When CuPS₃ (space group C2/m, #12) is calculated with HSE06, the mean separation ⟨d⟩ between phosphorus and its 4 closest neighbors is 2.052 Å. We ran HSE06 on BaHfAsPO₈ (space group Cm, #8) and found that its mean separation ⟨d⟩ between phosphorus and its 4 closest neighbors is 1.533 Å and its mean separation ⟨d⟩ between arsenic and its 4 closest neighbors is 1.682 Å.